At the r²SCAN level, tetragonal ZrSiPo (P4/nmm, tetragonal) shows a total magnetic moment per atom of 0.00 Bohr magnetons per atom.